DFT results

[r2SCAN] cubic In2O3, In-site Ir, in its lowest form at each charge (remark: not checked against measurements): relaxation volume (charge +2, Fermi level at the valence band top) = -2.9 Å³, relaxation volume (charge +2, Fermi level at the conduction band bottom) = 7.9 Å³
[PBEsol (partly with r2SCAN force constants) + T-matrix and Boltzmann transport] β-Ga2O3, Ga-site Sb, octahedral Ga site, charge +2, no free-carrier scattering, 1e20 defects/cm³, 300 K, relaxation-time approximation (remark: the same calculation in r2SCAN missed its lab check on dopants that give free carriers; the defect's scattering is probably a little low): phonon frequency (below which 50% of the heat is carried) = 2.1 THz, phonon mean free path (below which 50% of the heat is carried) = 77 nm
[DD-r2SCAN] low quartz (SiO2), Si-site Nb, in its lowest form at each charge (remark: not checked against measurements): transition level above valence band (0/-1) = 8.26 eV, pressure coefficient of the transition level's height above the valence band (0/-1) = 38 meV/GPa, pressure coefficient of the transition level's depth below the conduction band (0/-1) = 91 meV/GPa
[r2SCAN] melt-quenched amorphous InGaZnO4 (quench rate 270 K/ps), O atom (bonded to 2 In, 1 Ga and 1 Zn; 3.64 Å from the defect) (the lower in coupling of 2 such) at interstitial H (charge -1; as a hydroxyl; nearest metals Zn at 2.5 Å, Ga at 2.8 Å, In at 2.9 Å, Zn at 3.0 Å and Ga at 3.1 Å) (remark: such values missed their lab check; a learned potential made the glass; metals trap two of the electrons, and in HSE06 such forms are almost never as stable as charge +1; includes a lasting rearrangement of the glass): quadrupole coupling C_Q of ¹⁷O = 2.36 MHz, field-gradient asymmetry η = 0.66
[LAK on r2SCAN geometries] InGaZnO4:Sn (R3m, 25% substitution on the In site, [Sn] = 3.1×10²¹ cm⁻³), crystal with Ga and Zn in separate layers, periodic array of neutral dopants, at the undoped r2SCAN lattice, no spin-orbit coupling (remark: the same calculation in HSE06 missed its lab check): optical effective mass of the electrons = 0.645 m_e, unscreened plasma energy = 2.56 eV
[r2SCAN+rVV10] bare W(110) surface, (cyclopentadienyl)tris(dimethylamido)hafnium adsorbed on a full inhibitor layer of 1,2,4-triazole (bound by triazole → C2H3N3*; 2.7 per nm²), 1.48 nm² cell: shortest distance from the molecule's N to an inhibitor's H = 2.30 Å, height of the precursor's Hf above the undisturbed layer's top heavy atom = 3.3 Å, net Bader charge of the adsorbed molecule = -0.01 e
[PBEsol on HSE06 geometries] monoclinic HfO2 (space group P21/c), interstitial Co, charge +3, spin 1, about Ci symmetry, nucleus: O with 1 Co at 1.84 Å and 3 Hf at 2.19 to 2.28 Å, 1.84 Å from the atom with the most spin, mean of 2 alike (remark: another electronic state than HSE06's): isotropic ¹⁷O hyperfine coupling a = -2.14 MHz, axial ¹⁷O hyperfine coupling b (A∥ = a + 2b) = -4.14 MHz, quadrupole coupling eQVzz/h of ¹⁷O = -4.56 MHz, net spin on the atom (in its Voronoi cell) = 0.035 electrons
[PBE0-D3(BJ)//ωB97X-D3(BJ)] dissociative electron ionisation of an isolated CF3SH molecule into CF3⁺, neutral SH and 2 outgoing electrons, parent molecule: trifluoromethanethiol (remark: not checked against measurements): thermochemical threshold energy at 0 K = 12.25 eV
[r2SCAN] fcc Rh(111) / Si-terminated fluorite CoSi2(111) junction, listed from the bottom up, matched at 13:7 surface cells, strained by up to 1.3%, each crystal's close-packed rows turned from the last one's by 5° (remark: an idealized interface): net Bader charge per area of the lower Rh = -5.8 e/nm², net Bader charge per area of the upper CoSi2 = 5.8 e/nm²
[r2SCAN+rVV10] antiparallel PtS2 bilayer undergoing an interlayer translation from the AbC AcB to the AbC BaC registry, sites lettered from the bottom, anions in capitals (remark: this method missed its lab check): width of a shear domain wall (Frenkel-Kontorova model) = 3.29 nm
[B2GP-PLYP-D3(BJ)//ωB97X-D3(BJ)] gas-phase dissociation SiEt(NMe2) → SiEt + NMe2 (remark: not checked against measurements): bond dissociation energy at 0 K = 3.99 eV
[HSE06 ΔSCF on r2SCAN geometries] a-InZnO (In:Zn = 5:1), O atom (of those within 4 Å) whose 1s level changes most at an O vacancy holding one H (charge +1) (remark: not checked against measurements; a learned potential made the glass): scatter (1σ) of the core-level O 1s binding-energy shift (over 6 sites) = 0.34 eV
[r2SCAN] Nb (space group Im-3m), in shear on (001) along [100], other stresses relaxed: shear modulus (at small strain) = 10.7 GPa
[r2SCAN on r2SCAN+rVV10 geometries] amorphous hydrogenated silicon carbide (a-SiC:H) containing 42 at.% hydrogen (Si40C44H60 model), reaction Si-H + NH3 → Si-NH2 + H2 of one molecule with one Si-H bond, at one 1.49 Å bond picked as typical, with the attacked Si bonded to 1 H, 2 C and 1 Si, and the leaving H to 1 Si (remark: barely checked against measurements; the glass is a bond-switching model; probably about 0.2 eV too low, to judge by coupled cluster on molecules): transition-state energy (relative to the free gas and the empty glass) = 2.11 eV, activation barrier (from the molecule's lowest state beside the bond) = 2.00 eV
[PBEsol] Sb substituting for Si at the Σ11 (113)[1-10] symmetric tilt grain boundary in fluorite NiSi2, one solute atom per 0.72 nm² (remark: not checked against measurements): segregation energy from a substitutional site in bulk NiSi2 (negative if bound) (most stable site) = -1.72 eV
[CCSD(T)//ωB97X-D3(BJ)] the gas-phase dissociative electron attachment e⁻ + AlH3(C2H4) → AlH2(C2H4)⁻ + H (remark: not checked against measurements): thermochemical threshold energy at 0 K = 1.38 eV
[PBEsol] perovskite SrTiO3 with 1 Zr for Ti in 4 formula units, (111) film at 0% biaxial strain, space group P1 (remark: not checked against measurements; for one orientation of the dopants): strain energy relative to the stress-free cell = 0.9 meV per formula unit, mean in-plane stress (positive if tensile) = 0.1 GPa
[ωB97M-V//r2SCAN+rVV10] β-Si3N4 (0001) surface with NH2 and NH densities of 6.0 and 6.0 nm⁻², respectively, reaction N-Hf(NH2)2(NEtMe)* + NH3 → N-Hf(NH2)3* + HNEtMe (co-reactant's ligand exchange; following N-H* + Hf(NEtMe)4 → N-Hf(NEtMe)3* + HNEtMe and then N-Hf(NEtMe)3* + NH3 → N-Hf(NH2)(NEtMe)2* + HNEtMe and then N-Hf(NH2)(NEtMe)2* + NH3 → N-Hf(NH2)2(NEtMe)* + HNEtMe; the grafted Hf is bonded to one NH and one NH2 of the surface), 1.50 nm² cell (remark: not checked against measurements): adsorption energy before reaction (negative if bound) = -0.56 eV, reaction energy (from the separated reactants to the separated products) = 0.32 eV, reaction energy (from the separated reactants to the separated products, at the best site found) = 0.18 eV, reaction energy (from the separated reactants to the adsorbed products, before desorption) = -0.17 eV, desorption energy of the gaseous product = 0.49 eV
[RPBE//rev-vdW-DF2] NbI3 (space group P63/mcm) (remark: not checked against measurements; has imaginary modes; open d shells are described poorly without a U): harmonic enthalpy of formation at 298 K (from solid Nb and I2 gas at 1 bar) = -0.422 eV/atom
[r2SCAN] amorphous In-Ga-Zn oxide (In:Ga:Zn = 3:1:1), O atom (bonded to 3 In and 1 Zn; 2.93 Å from the defect) at an O vacancy holding two H (charge 0; as two H on metals; the missing O was bonded to 3 In and 1 Ga; nearest metals Ga at 1.8 Å, In at 2.3 Å, In at 2.7 Å, In at 2.7 Å and In at 3.4 Å) (remark: such values missed their lab check; a learned potential made the glass): quadrupole coupling C_Q of ¹⁷O = 1.84 MHz, field-gradient asymmetry η = 0.24
[HSE06 on r2SCAN geometries] amorphous Ga-Zn oxide (Ga:Zn = 5:1), Ga atom (neighbours O at 1.90, 1.91 and 1.94 Å; H at 1.88 Å; nearest metal Zn at 2.77 Å; 1.88 Å from the defect) with the most spin in its sphere at an O vacancy holding one H (charge 0; as H on metal; the missing O was bonded to 3 Ga; nearest metals Ga at 1.8 Å, Ga at 1.9 Å, Ga at 2.8 Å, Ga at 2.9 Å and Zn at 3.4 Å) (remark: a learned potential made the glass; the structure isn't a minimum in HSE06; this form is never the stable one in HSE06): net s spin on the atom (in its PAW sphere) = 0.103 electrons, net p spin on the atom (in its PAW sphere) = 0.085 electrons, net d spin on the atom (in its PAW sphere) = 0.009 electrons
[HSE06 ΔSCF] amorphous HfO2 on amorphous SiO2 (model 2), O atom (bonded to 3 Hf at 2.04 to 2.22 Å; 6.1 Å into the amorphous HfO2 from the interface) in a stack (remark: atoms' shifts narrowly missed their lab check; one small model of the interface): core-level O 1s binding-energy shift (relative to the mean line inside the amorphous HfO2) = 0.24 eV
[r2SCAN] amorphous multicomponent oxide with In, Ga and Zn cations in a mole ratio of 1:1:4, Zn atom (bonded to 4 O; 2.74 Å from the defect) at interstitial H (charge -1; as a hydroxyl; nearest metals Zn at 2.2 Å, Zn at 2.7 Å, In at 2.7 Å, Zn at 2.7 Å and Zn at 2.8 Å) (remark: such values missed their lab check; a learned potential made the glass; it may ionize in a larger cell; metals trap two of the electrons, and in HSE06 such forms are almost never as stable as charge +1): quadrupole coupling C_Q of ⁶⁷Zn = 14.5 MHz, field-gradient asymmetry η = 0.68
[r2SCAN+rVV10] wurtzite GaN containing 41.7 at.% scandium relative to total cations, (0001) film at +3% biaxial strain, one quasi-random Ga28Sc20N48 cell, single domain (remark: not checked against measurements): piezoelectric constant e33 = 3.36 C/m², piezoelectric constant e31 = -0.50 C/m², piezoelectric constant e15 = -0.09 C/m², piezoelectric constant e31,f of a clamped film = -3.39 C/m²
[r2SCAN] a-InGaO (In:Ga = 1:1), O atom (bonded to 2 In and 1 Ga; 3.17 Å from the defect) at an O vacancy (charge 0; the missing O was bonded to 3 In and 1 Ga; nearest metals Ga at 1.8 Å, In at 1.8 Å, In at 2.2 Å, In at 2.5 Å and Ga at 3.3 Å) (remark: such values missed their lab check; a learned potential made the glass): quadrupole coupling C_Q of ¹⁷O = 5.43 MHz, field-gradient asymmetry η = 0.36
[PBEsol (partly with r2SCAN force constants) + T-matrix and Boltzmann transport] BN (space group F-43m), As on N's site, neutral (remark: the same calculation in r2SCAN missed its lab check): threshold defect concentration (lowering the lattice thermal conductivity at 300 K by 10%) = 2.7e+18 cm⁻³, threshold defect concentration (lowering the lattice thermal conductivity at 300 K by 50%) = 5.6e+19 cm⁻³
[ωB97M-V//ωB97X-D3(BJ)] electron-induced heterolytic cleavage GeH2(PH3) → GeH(PH3)⁺ + H⁻ in the gas phase (remark: not checked against measurements): thermochemical threshold energy at 0 K = 8.84 eV
[PBEsol] polar orthorhombic (Pca21) HfO2 with Zr on 25% of the cation sites, with the dopants filling adjacent cation planes in turn, normal to the polar phase's c axis, stress-free, Hf24Zr8O64 cell: calculated band gap (counting any defect levels) = 4.05 eV
[PBEsol] tetragonal (P42/nmc) ZrO2 with Gd on 12.5% of the cation sites and compensating vacancies on 3.12% of the O sites, clamped to the polar phase's (001) plane at -2% biaxial strain, in its own lowest orientation, one quasi-random Zr28Gd4O62 cell (remark: the same calculation in r2SCAN+rVV10 missed its lab check): mean static permittivity (at fixed strain) = 37.5, static permittivity normal to the film (at fixed strain, with its fourfold axis along the film's normal) = 27.5, lowest principal static permittivity (at fixed strain) = 27.3, middle principal static permittivity (at fixed strain) = 38.3, highest principal static permittivity (at fixed strain) = 47.0
[r2SCAN ΔSCF on r2SCAN+rVV10 geometries] pristine Rh(111), Cl atom (bonded to 3 Rh of the surface) of reacted SiMe3Cl (split into C2H6Si (on Rh), CH3 (on Rh) and Cl (on Rh)), coverage 1.01 per nm² (remark: not checked against measurements; other products may be lower): core-level Cl 2p3/2 binding-energy shift (relative to Cl bonded to Si in gaseous SiMe3Cl, after adding the adsorbate-free surface's work function) = -1.62 eV, initial-state part of the Cl 2p3/2 shift (relative to Cl bonded to Si in gaseous SiMe3Cl, after adding the adsorbate-free surface's work function) = 1.95 eV, final-state (screening) part of the Cl 2p3/2 shift (relative to Cl bonded to Si in gaseous SiMe3Cl, after adding the adsorbate-free surface's work function) = -3.57 eV
[a mean-field microkinetic model on RPBE//rev-vdW-DF2 (worse than guessing on published processes)] thermal ALD of NiSi on Ni/Si-terminated NiSi(111) from Ni(iPr-amd)2, then SiH4, doses: 10 Pa for 2 s then 100 Pa for 10 s, with 5 s purges, iPr-amd: N,N'-diisopropylacetamidinate (remark: this model missed its lab check; growth from the precursor alone may be false; the precursor already loosens a ligand as it lands; the model has no sink for the precursor's carbon, so any that stays limits growth; no growth of NiSi; that may be false, as this functional puts deposition too far uphill; not yet steady): net Ni growth per cycle (200 °C) = 0.0088 atoms/nm², net Si growth per cycle (200 °C) = 0.011 atoms/nm², net Ni growth per cycle (300 °C) = 0.00 atoms/nm², net Si growth per cycle (300 °C) = 0.044 atoms/nm²
[HSE06 ΔSCF on r2SCAN+rVV10 geometries] Si(100)-(2×1):H,OH with one of each on every dimer and all OH along the same edge of the row, surface Si atom (bonded to O and 2 Si, and to S of the adsorbate; 1.4 Å below the adsorbate-free surface's top heavy atom) beside adsorbed atomic S, coverage 0.85 per nm² (remark: its lab check passed, but had no case like this; a bond of the surface opens): core-level Si 2p3/2 binding energy (from the vacuum level of the adsorbate-free surface, calibrated to one measured line) = 105.16 eV, core-level Si 2p3/2 binding-energy shift (relative to the substrate's own line) = 1.48 eV